amorphous InGaZnO4 of low density (4.75 g/cm³), O atom (neighbours Ga at 1.86 Å (which has 4 O), Ga at 1.86 Å (4 O), Zn at 2.03 Å (4 O)), defect-free, quenched sample 3 | HSE06 ΔSCF on r2SCAN geometries (remark: not checked against measurements; a learned potential made the glass) | core-level O 1s binding-energy shift (relative to its element's mean in the defect-free film) 0.20 eV